Calculated properties

Crystal, Case, Functional, Remark, ΔE = E_final − E_initial [eV]
non-defect In-O bond near the interface of a-InGaZn₄O₇ covered by a-HfO₂, "0.7 Å into the amorphous InGaZn4O7 from interface 2, total charge 0, reaction: among the atoms of In-O + HF, a step that breaks Ga-F, Zn-O, Zn-O, Zn-O, O-Hf, Hf-O, Hf-O and O-H and forms Zn-F, Zn-O, Zn-O, O-Hf, O-Hf, Hf-O, Hf-O and O-H", HSE06 hybrid DFT, one path at one site in one model; an end point may not be fully relaxed; may include a change elsewhere in the stack; not checked against measurements, 0.15
N-vacancy defect near the interface between Si₂N₂O and Si(001), "4.3 Å into the amorphous Si2N2O from interface 1, total charge +1, reaction: among the atoms of the N vacancy + H2, a step that breaks Si-Si and H-H and forms N-Si, Si-H, Si-H and Si-H", r2SCAN meta-GGA, one path at one site in one model; the H2 is bound to the site; not checked against measurements, -0.98
an O vacancy near the interface of orthorhombic Hf0.5Zr0.5O2(100) on amorphous SiO2, "0.6 Å into the amorphous SiO2 from interface 1, total charge 0, reaction: among the atoms of the O vacancy + H2, a step that breaks Zr-H, Hf-H and Si-H and forms Zr-H, Hf-H and Si-H", HISS, one path at one site in one model; not checked against measurements, 0.00
"As• defect bonded to one each of Al, Ga and In near the Al₂O₃/In₀.₅Ga₀.₅As(001) (As-terminated) interface", "1.0 Å into the In0.5Ga0.5As from interface 2, the lower As-terminated (001) face of In0.5Ga0.5As against Al2O3, total charge 0, reaction: As-H → bare As + H in a nearby bond", HSE06 hybrid DFT, one path at one site in one model; the bonds that change differ from those named; an end point may not be fully relaxed; the path dips below its end; the products have a lower arrangement; not checked against measurements, 0.65
regular O atom near the a-HfO₂/a-In₂O₃ interface, "6.5 Å into the amorphous In2O3 from interface 1, total charge +1, reaction: O-H → H on another O, sought towards the channel's middle", r2SCAN meta-GGA, one path at one site in one model; may include a change elsewhere in the stack; the reactants have a lower arrangement; the products have a lower arrangement; not checked against measurements, 0.19
a regular In-O bond near the interface of amorphous Al2O3 on amorphous InGaZnO4, "2.0 Å into the amorphous InGaZnO4 from interface 1, total charge 0, reaction: In-O + NH3 → In-NH2 + H-O", HISS, one path at one site in one model; the bonds that change differ from those named; an end point may not be fully relaxed; the path dips below its end; not checked against measurements, 0.41
Si₄O₅N₂ on a Si(001) substrate, "Si dangling bond (backed by three Si, a centre of the Pb family) near the interface, 0.9 Å into the Si from interface 1, total charge +1, reaction: among the atoms of Si-H + H in a bond of the channel, a step that breaks Si-H and Si-H and forms Si-Si and H-H", HISS, one path at one site in one model; the H2 is bound to the site; the end differs between HSE06 and r2SCAN; the same calculation in HSE06 missed its lab check, 0.94
an As dangling bond (backed by two Ga and one As) near the interface of Al2O3 on As-terminated GaAs(001), "1.2 Å into the GaAs from interface 1, the upper As-terminated (001) face of GaAs against Al2O3, total charge +1, reaction: As-H + H in a bond of the channel → bare As + H2", HISS, one path at one site in one model; the bonds that change differ from those named; an end point may not be fully relaxed; not checked against measurements, 1.70
oxygen monovacancy in the near-interface region of HfO₂/SiO₂ on (001) Si₀.₇₅Ge₀.₂₅ under Si-matched in-plane strain, "2.6 Å into the amorphous SiO2 from interface 1, the upper (001) face of Si0.75Ge0.25 against SiO2, total charge 0, reaction: among the atoms of Si-Si + H2, a step that breaks H-H and forms Hf-O, Si-H and Si-H", RPBE, one path at one site in one model; the reactants have a lower arrangement; not checked against measurements, -2.19
non-defect Ga-O bond near the interface of a-InGaZnO₄ covered by a-HfO₂, "1.4 Å into the amorphous InGaZnO4 from interface 2, total charge 0, reaction: among the atoms of Ga-O + H2, a step that breaks Ga-O and H-H and forms Ga-O, In-H, Zn-O and O-H", RPBE, one path at one site in one model; not checked against measurements, -0.12
O vacancy near the interface of nitrided SiO2 on Si(001), "0.2 Å into the amorphous SiO2 from interface 1, total charge 0, reaction: Si-Si + H2 → Si-H + H-Si", HSE06 hybrid DFT, one path at one site in one model; an end point may not be fully relaxed; the path dips below its start; not checked against measurements, -0.35
regular Si-O bond near the interface of HfO2/SiO2 on Si(001), "1.7 Å into the amorphous SiO2 from interface 1, the upper (001) face of Si against SiO2, total charge 0, reaction: among the atoms of Si-O + H2, a step that breaks Hf-H and H-H and forms O-H and Si-H", RPBE, one path at one site in one model; not checked against measurements, 2.00